compound	symmetry	system	theory	remark	result	observed
HfSn$_2$SSe$_5$	P3m1, No. 156	+0.75% strain applied along the [1$\bar{1}$00] axis	HSE06+D3	-	calculated band gap 1.3 eV	-
KNaZn$_3$O$_4$	Cm, No. 8	-	DFT (PBEsol)	doubtful	directionally averaged hole effective mass (harmonic mean) 1.038 m₀	-
Cd$_3$HgTe$_4$	Amm2, No. 38	-	HSE06 hybrid DFT	-	ΔE relative to the I$\bar{4}$2m configuration -0.526 meV per atom	-
K$_6$H$_2$ClF$_3$	Cm, No. 8	-	r2SCAN meta-GGA	-	enthalpy of formation -1.9 eV/atom	-
C22H12Te4	P-1	-	SG4	doubtful	electron effective mass m* 2.73 m₀	-
Sr$_2$UCu$_2$S$_5$	C2/m, No. 12	-	DFT-LDA	-	calculated band gap 0.0 eV	-
AgAlO$_2$	Pna2$_1$, No. 33	+1.5% [010] uniaxial strain, lateral dimensions fixed	DFT (PBEsol)	-	optical absorption threshold at 10 per micron 3.443 eV; optical reflectivity at a wavelength of 589 nm 13.46 %; refractive index at 589 nm 2.139; imaginary refractive index (589 nm) 0.185; refractive index at 193 nm 2.030; imaginary refractive index (193 nm) 0.883	-
Pb2SnZnTe4	Pm	-	HSE06 hybrid DFT	-	enthalpy of formation -0.3 eV/atom	-
L12 TiRh$_3$	-	-	r2SCAN meta-GGA	-	density of electronic states g(E) within roughly 0.2 eV on either side of the Fermi level 0.864 states/eV per atom; average Fermi velocity 4.241 10⁵ m/s	-
Ti$_5$C$_4$O	R$\bar{3}$m, No. 166	-	HISS	-	density of electronic states g(E) within roughly 0.2 eV on either side of the Fermi level 0.283 states/eV per atom	-
Cu$_2$ZnSnS$_4$	I$\bar{4}$, No. 82	-1.2% strain applied along the [110] axis	HSE06 hybrid DFT	-	lattice constant c 10.95 Å; density ρ 4.545 g cm⁻³; mean nearest-neighbour distance 2.339 Å; shortest Zn nearest-neighbour distance 2.347 Å; longest center-to-vertex distance in the Zn coordination polyhedron 2.350 Å; average transverse strain 0.353 %	unstrained Cu2ZnSnS4 (I-4): density 4.404 g/cm³ (single crystal); unstrained Cu2ZnSnS4 (kesterite, I-4): a = 5.427, c = 10.854 Å
Sc$_6$SnGeTe$_4$	C2/m, No. 12	-	r2SCAN meta-GGA	-	average volume per atom 25 Å^3/atom	-
RbLiSe	P4/nmm, No. 129	+1.2% strain applied along the [100] axis	DFT (PBEsol)	-	calculated smallest direct gap 2.419 eV	-
Pt$_3$Cu$_2$Al	Cmmm, No. 65	-	r2SCAN meta-GGA	-	density of electronic states g(E) within roughly 0.4 eV on either side of the Fermi level 0.343 states/eV per atom; Voigt–Reuss–Hill shear modulus 70.23 GPa; E$_{VRH}$ 189.8 GPa; Poisson's ratio ν$_H$ in the Hill approximation 0.351; polycrystalline longitudinal sound velocity 4.518 km/s; transverse sound velocity v$_t$ of the polycrystalline aggregate 2.165 km/s	-
Sn$_2$Si$_2$SbPAs$_2$	C2, No. 5	-	WC	-	density of electronic states g(E) within roughly 0.2 eV on either side of the Fermi level 0.175 states/eV per atom	-
NbMoCo	Cm, No. 8	under 2.5 GPa	r2SCAN+rVV10	-	density of electronic states g(E) within roughly 0.4 eV on either side of the Fermi level 0.959 states/eV per atom	-